Computed values

Q: What does DFT (LDA) give for neutral antisite Si on the Ge sublattice in GeSiN2O in Cc, no. 9 (30-atom simulation cell, with respect to the elemental phases)?
A: The energy of formation is -2.78 eV.

Q: What does DFT-r2SCAN give for the neutral Li interstitial in trigonal Mg3Sb2 (45-atom simulation cell, Mg-rich chemical potentials)?
A: The energy of formation is 0.13 eV.

Q: What does SCAN give for a neutral Ag-on-Pb antisite in Ag5Pb2O6 in P-31m (26-atom cell, from the pure elements) (remark: doubtful: it includes the strain energy of another functional's geometry)?
A: The energy of formation is 3.28 eV.

Task: estimate the PBE+D3(BJ) result for a neutral Sn-on-Ge antisite in Sn2GeSi in R3m (28-atom cell, from the pure elements) (remark: doubtful: it includes the strain energy of another functional's geometry).
Answer: energy of formation 0.18 eV

Task: estimate the DFT (LDA) result for a neutral In-on-Sb antisite (site 2 of 7) in In6GaSb7 in R3m (42-atom cell, from the pure elements) (remark: doubtful: it includes the strain energy of another functional's geometry).
Answer: energy of formation 1.27 eV

Task: estimate the SevenNet-l3i5 (machine-learned potential) result for a neutral O-site vacancy (site 1 of 2) in Sc2InAlO6 in R3, no. 146 (40-atom simulation cell, with respect to the elemental phases).
Answer: energy of formation 5.71 eV

Q: What does DFT-PBE give for neutral antisite Ti on the Si sublattice (site 2 of 2) in TiSi3O8 in Cmmm, no. 65 (24-atom simulation cell, with respect to the elemental phases) (remark: doubtful: it includes the strain energy of another functional's geometry)?
A: The energy of formation is -0.53 eV.

Q: What does r2SCAN+D3(BJ) give for neutral antisite Cl on the As sublattice in Ca3AsCl3 in Pm-3m, no. 221 (28-atom simulation cell, with respect to the elemental phases) (remark: doubtful: it includes the strain energy of another functional's geometry)?
A: The energy of formation is 1.49 eV.

Q: What does SevenNet-0 (machine-learned potential) give for a neutral O-site vacancy (site 1 of 2) in ordered Ga1.5Al0.5O3 in R3, no. 146 (40-atom simulation cell, with respect to the elemental phases)?
A: The energy of formation is 5.36 eV.

Task: estimate the PBE+D3(BJ) result for a neutral S-site vacancy (site 1 of 4) in W3MoS4Te4 in Pm, no. 6 (24-atom simulation cell, with respect to the elemental phases).
Answer: energy of formation 2.66 eV

Q: What does revPBE+D3(BJ) give for a neutral As-site vacancy in BAlAs2 in P-4m2, no. 115 (32-atom simulation cell, with respect to the elemental phases) (remark: doubtful: it includes the strain energy of another functional's geometry)?
A: The energy of formation is 2.98 eV.

Task: estimate the MACE-MPA-0 (machine-learned potential) result for neutral antisite Al on the Mg sublattice in MgAl2 in Fd-3m, no. 227 (48-atom simulation cell, Mg-rich chemical potentials).
Answer: energy of formation 0.60 eV

Task: estimate the DFT-PBE result for neutral antisite Nb on the Hf sublattice in HfZrNbN3 in I4mm, no. 107 (30-atom simulation cell, with respect to the elemental phases) (remark: doubtful: it includes the strain energy of another functional's geometry).
Answer: energy of formation 1.52 eV

Q: What does SevenNet-l3i5 (machine-learned potential) give for a neutral Ti-site vacancy (site 1 of 2) in BaSrTi2O6 in R3m, no. 160 (40-atom simulation cell, with respect to the elemental phases)?
A: The energy of formation is 14.18 eV.

Task: estimate the MACE-MPA-0 (machine-learned potential) result for a neutral O-site vacancy (site 1 of 6) in ZnSiO3 in Cm, no. 8 (40-atom simulation cell, with respect to the elemental phases) (remark: doubtful: the cells may differ in a second way, such as a distortion that only some of them made, so their differences needn't come from the stated change).
Answer: energy of formation 5.95 eV

Task: estimate the DFT-r2SCAN result for a neutral vanadium-site vacancy in HfVN2 in P-6m2, no. 187 (32-atom simulation cell, with respect to the elemental phases) (remark: doubtful: the cells may be in different spin or electronic states, so their differences needn't come from the stated change).
Answer: energy of formation -0.43 eV

Task: estimate the PET-MAD-S 1.6 (machine-learned potential) result for the neutral C interstitial in Nb3S4 in P63/m, no. 176 (28-atom simulation cell, Nb-rich chemical potentials).
Answer: energy of formation 2.34 eV

Task: estimate the DFT-PBE result for a neutral Cd-on-Se antisite in Cd3SeTe2 in P3m1 (24-atom cell, from the pure elements).
Answer: energy of formation 2.81 eV

Q: What does PW91 give for a neutral O vacancy (site 1 of 2) in ZnSnO3 in R32 (40-atom cell, from the pure elements) (remark: doubtful: it includes the strain energy of another functional's geometry)?
A: The energy of formation is 2.91 eV.

Q: What does DFT-r2SCAN give for a neutral Rh vacancy in B2 ScRh in Pm-3m (32-atom cell, Rh-rich)?
A: The energy of formation is 2.53 eV.

Q: What does DFT-PBEsol give for a neutral As-site vacancy (next to 4 Ga) in ordered In0.5Ga0.5As in P3m1, no. 156 (32-atom simulation cell, with respect to the elemental phases)?
A: The energy of formation is 2.86 eV.

Task: estimate the PBE+D3(BJ) result for a neutral S interstitial in WSSe in P-6m2 (24-atom cell, from the pure elements).
Answer: energy of formation 2.72 eV

Q: What does MACE-MPA-0 (machine-learned potential) give for a neutral Sc-site vacancy in YSc in P-6m2, no. 187 (biaxially strained by -2.4% in the (0001) plane, supercell of 36 atoms, yttrium-rich)?
A: The energy of formation is 1.70 eV.

Q: What does SCAN give for a neutral Na-site vacancy (site 1 of 3) in Na14Mn2O9 in P-3, no. 147 (25-atom simulation cell, with respect to the elemental phases) (remark: doubtful: it includes the strain energy of another functional's geometry)?
A: The energy of formation is 0.76 eV.